{"formula": "Rb₄CdP₂", "sg": "R3̄m", "xc": "PET-MAD-S 1.6 (machine-learned potential)", "formation energy [eV per atom]": -0.5}